DFT results

According to DFT (r2SCAN), Tb$_2$Pd$_5$Ge$_2$ [C2/m, monoclinic] (remark: 4f moments left out) has a magnetization M of 0.00 μB/atom.

At the r2SCAN+rVV10 level, a (10$\bar{1}$0)-oriented Mg$_5$Te$_4$Se surface [P3m1, trigonal] shows an ionization potential (semilocal DFT) of 6.05 eV and an EA (semi-local DFT) of 3.61 eV.

At the DFT (r2SCAN) level, hexagonal YGaO$_3$ [P6$_3$cm, hexagonal] shows an ion-clamped dielectric constant (r²SCAN) of 3.90.

At the DFT (r2SCAN) level, Cu2CdGeSe2S2 [C2] shows a shear modulus of elasticity of 27 GPa and a modulus of elasticity in tension of 72 GPa.

According to DFT (r2SCAN), ReAs$_4$ [P$\bar{1}$, triclinic] has a volume per atom of 19.5 Å^3/atom.

According to r2SCAN+D4, Sb$_4$Se$_2$S [R$\bar{3}$m, rhombohedral] (remark: without spin-orbit coupling) has a theoretical energy gap of 0.00 eV.

According to DFT (r2SCAN), K$_2$U$_2$O$_7$ [P2$_1$/c, monoclinic] has a magnetization M of 0.00 μB/atom.

According to DFT (r2SCAN), TcFe5Ga4 [Pmmm] has a heat of formation of -0.04 eV atom⁻¹.

At the a hydrogen-like model (on r2SCAN's band mass) level, Cl$_\text{i}$ in Sr$_9$Sn$_3$O$_2$ [P$\bar{3}$m1, trigonal] (remark: a hydrogen-like estimate) shows a donor ionisation energy (E$_C$ − E$_D$) of 0.00 eV and a depth of the deepest CTL from the closest band edge of 0.00 eV.

According to DFT (r2SCAN), the (118) surface of CdBe4Te5 [I-4m2] has a surface energy γ of 0.46 J/m2.

According to r2SCAN+rVV10, Ni$_5$AsSe$_2$ [I4/mmm, tetragonal] has a shear modulus of elasticity of 30 GPa and a modulus of elasticity in tension of 77 GPa.

At the the study of adsorption in HSE06+D4 (starting from r2SCAN's structures) level, a (100)-oriented Ba$_2$Ti$_3$Nb$_4$O$_{18}$ surface [P2$_1$/c, monoclinic] shows a CO adsorption energy (HSE06+D4) of -0.38 eV.

At the DFT (r2SCAN) level, CuPt$_2$S$_4$ [P2/m, monoclinic] (temperature: 300) shows a c-axis lattice thermal conductivity at 300 K from the Boltzmann transport equation with r2SCAN of 8.04 W/(m·K).

At the DFT (r2SCAN) level, a (023)-oriented V$_2$Cr$_2$C$_3$ surface [Cmcm, orthorhombic] shows a surface energy γ of 2.25 J/m2.

At the HSEsol level, Ag$_8$Cd$_{15}$Ga$_8$SnS$_{32}$ [P1, triclinic] shows a theoretical band gap with SOC of 1.52 eV, a theoretical density of 4.81 g cm⁻³ and an energy above the convex hull of competing phases of 16 meV atom⁻¹.

At the r2SCAN+rVV10 level, the (0001) surface of Mg2Al2Se5 [P-3m1] shows an EA (semi-local DFT) of 3.48 eV and an ionization potential (semilocal DFT) of 5.21 eV.